First-principles data

Q: What does r2SCAN+rVV10 give for Ag2AuSnSe4 [I-42m]?
A: The mean Bader charge (Ag) is 0.33 e, the mean Bader charge (Au) is 0.08 e, the mean Bader charge (Sn) is 1.22 e and the mean Bader charge (Se) is -0.49 e.

Q: What does r²SCAN give for Sc4NiZnGa2 [R-3m]?
A: The mean Bader charge (Sc) is 1.45 e, the mean Bader charge (Ni) is -1.57 e, the mean Bader charge (Zn) is -1.04 e and the mean Bader charge (Ga) is -1.60 e.